DFT results

MACE-MPA-0 (machine-learned potential) predicts that Pt2GeSi (Pmc21) (remark: without LO-TO splitting) has an ω_max(Γ) of 358 cm⁻¹.

SevenNet-0 (machine-learned potential) predicts that L12 WCo₃ (remark: without LO-TO splitting) has an ω_max(Γ) of 223 cm⁻¹.